When HfRhAl5 [P4/mmm] is calculated with r²SCAN, the unscreened plasma energy of free electrons is 5.38 eV, the least unscreened plasma energy over polarisations is 4.23 eV, the lowest plasmon is 16.91 eV, the sunlight absorbed by an opaque piece is 44 %, the daylight through a 10 nm film is 24 % and the width of hyperbolic range is 0.00 eV.